Simulation summary

crystal, symmetry, system, method, remark, result
m-hafnia, -, "Mg-C pair (MgHf–CO), charge 0, spin 1, on the O site with 3 Hf at a mean 2.08 Å, about C1 symmetry, nucleus: O with 3 Hf at 2.02 to 2.11 Å, 2.73 Å from the atom with the most spin", DD-PBE0 on HSE06 geometries, the ground state is unsure, isotropic hyperfine parameter a for ¹⁷O -8.47 MHz; ¹⁷O anisotropic HFCC A_aniso (A∥ = A_iso + 2A_aniso) -3.14 MHz; integrated spin magnetization in the atom's Voronoi volume 0.042 electrons
theta-Al2O3, C2/m, "Hf on Al's site next to Si on Al's site, charge +1, spin 1/2, on the Al site with 4 O at a mean 1.77 Å and the Al site with 6 O at a mean 1.93 Å, about Cs symmetry, nucleus: O with 3 Al at 1.78 to 1.84 Å, 3.14 Å from the atom with the most spin", DD-PBE0 on HSE06 geometries, this charge is never the stable one, isotropic hyperfine parameter a for ¹⁷O -98.9 MHz; ¹⁷O anisotropic HFCC A_aniso (A∥ = A_iso + 2A_aniso) -9.83 MHz; e²qQ/h for ¹⁷O 3.52 MHz; integrated spin magnetization in the atom's Voronoi volume 0.083 electrons
monoclinic ZrO2, P21/c, "Mg on Zr's site next to Si on Zr's site, charge -1, spin 1/2, about C1 symmetry, nucleus: O with 3 Zr at 2.06 to 2.18 Å, 2.51 Å from the atom with the most spin", HSE06, this charge is never the stable one, isotropic hyperfine parameter a for ¹⁷O -17.1 MHz; ¹⁷O anisotropic HFCC A_aniso (A∥ = A_iso + 2A_aniso) -14.2 MHz; integrated spin magnetization in the atom's Voronoi volume 0.081 electrons; spin-up minus spin-down s occupation in the atom's PAW sphere 0.003 electrons; integrated p spin density inside the atomic PAW sphere 0.072 electrons